crystal, symmetry, system, observed, method, remark, result
AgBa2CuF2Te2, P-4m2, pressure: 2 GPa, -, r²SCAN, -, relative volume change -3.820 %
CsRb2TlCl4, I4/mmm, -, -, GGA-PBEsol, -, E_form -1.74 eV atom⁻¹
beta-Sn, -, +1.5% [110] uniaxial strain, unstrained Sn (I41/amd): electron–phonon coupling constant = 0.72 (tunnelling), GGA-PBEsol, -, electron-phonon coupling constant λ 0.781; mean free path of electrons at 300 K 8.905 nm
Fr2NaAlF6, Fm-3m, -, -, GGA-PBEsol, without LO-TO splitting, top zone-centre optical mode 518 1/cm
Cl4O4Sc3V, Fmm2, -, -, HSE06+D3(BJ), doubtful, effective mass of electrons 4.32 m0
BrIPb, R-3m, (0001) in-plane biaxial strain of +1%, -, rVV10, -, E(ε) − E(0) 0.607 meV per atom; average in-plane stress (tensile positive) 0.246 GPa
intermetallic Pt2PdGa, P4/mmm, -, -, PET-OMat-S (machine-learned potential), -, Hill shear modulus 46.39 GPa; Young's modulus E in the Hill approximation 128.3 GPa; stiffness matrix element C11 258.9 GPa; stiffness matrix element C12 127.3 GPa; stiffness matrix element C13 162.9 GPa; stiffness matrix element C33 214.0 GPa
S3SeZn4, Pmm2, -, -, r²SCAN, -, mean atomic volume 20.3 Å³/atom
alpha-PtTi, -, +4.5% [001] uniaxial strain, -, HSE12s+SOC, -, "DOS within ~0.2 eV of E_F 0.701 states/eV per atom; mean Fermi velocity ⟨v_F⟩ 4.110 10⁵ m/s; E(ε) − E(0) 24.80 meV per atom; uniaxial stress (+ tensile, − compressive) 10.97 GPa"
intermetallic Mg8Cu2AlZn, P422, -0.5% [001] uniaxial strain, -, r2SCAN+D3(BJ), -, DOS within ~0.4 eV of E_F 0.337 states/eV per atom
Ge3Bi2S6, R3m, -, -, DFT-LDA, -, mean atomic volume 20.9 Å³/atom
lithium zirconium sulfide (Li4ZrS4), I-42m, -, -, GGA-PBEsol, -, effective mass of electrons 0.71 m0
cesium rubidium gold arsenide (CsRb2Au3As2), R-3m, -, -, DFT-LDA, -, mean atomic volume 27.3 Å³/atom
chromium silicide (CrSi2), Fddd, "+3% biaxial strain parallel to (001), zero out-of-plane strain", "unstrained CrSi2 (hexagonal): band gap = 0.35 eV (indirect, optical measurements)", HSE, -, calculated bandgap energy 0.64 eV
Cd4S2Se3Zn, R3m, -, -, HSE, -, mean atomic volume 26.4 Å³/atom
VTl2F4, I4/mmm, +2.4% biaxial strain in the (001) plane, -, HISS, -, max. atomic spin moment m_s 2.441 μ_B; E(ε) − E(0) 6.088 meV per atom; average in-plane stress (tensile positive) 2.208 GPa
Al3NAs2, I-4m2, +1.5% biaxial strain in the (001) plane, -, r²SCAN, -, "lowest Γ-point phonon frequency excluding acoustic modes (imaginary reported as negative) 97.43 1/cm; κ_l,avg (300 K) 19.86 W/m·K; phonon thermal conductivity κ_ph in the plane normal to c at 300 K 22.61 W/m·K; mean phonon thermal conductivity κ_ph at 300 K, excluding phonon-isotope scattering 19.86 W/m·K"
intermetallic MoRhCu, Imm2, -, -, GGA-PBEsol, doubtful, electron-phonon coupling constant λ 0.606; mean free path of electrons at 300 K 4.675 nm
Al2O8PbSi2, P-3, -, -, MACE-MPA-0 (machine-learned potential), -, stiffness matrix element C44 26.70 GPa; ν_VRH 0.311; longitudinal sound velocity v_l (polycrystalline) 5.856 km s⁻¹; transverse sound velocity v_t of the polycrystalline aggregate 3.066 km s⁻¹; Debye temperature from elastic constants 420.0 K
lithium titanium rhodium silicide (LiTiRhSi), F-43m, -, -, PET-OMAD-S+D3(BJ) (machine-learned potential), -, mean atomic volume 12.5 Å³/atom
cotunnite HfO2, -, -, HfO2 (phase not stated): refractive index = 1.95 (infrared), HSE06+BSE, -, n_BSE(589 nm) 2.344
molybdenum arsenide (MoAs2), P-6m2, -, -, MACE-MPA-0 (machine-learned potential), doubtful: it relaxed to a cell whose proportions differ from the given one's by over 8%, lowest Γ-point phonon frequency excluding acoustic modes (imaginary reported as negative) 140.6 1/cm
HgZrF6, R-3, -, -, GGA-PBEsol, without LO-TO splitting, top zone-centre optical mode 619 1/cm
cubic TiS2, Fd-3m, +6.75% shear strain between [110] and [001], -, r2SCANh, -, E(ε) − E(0) 12.97 meV per atom; shearing stress 3.051 GPa